With HSE06, we obtain for Cs$_{2}$TlSb$_{2}$Cl$_{9}$ (P$\bar{3}$m1, no. 164) a computed minimum direct band gap of 2.96 eV, a bandgap calculated with spin–orbit coupling (SOC) of 2.65 eV and a computed minimum direct band gap with spin-orbit coupling of 2.78 eV.